crystal; method; remark; thermochemical threshold energy at 0 K [eV]
gas-phase dissociative ionization e⁻ + SiCpH2 → SiCpH⁺ + H + 2 e⁻; r2SCAN-D4//ωB97X-D3(BJ); not checked against measurements; 9.58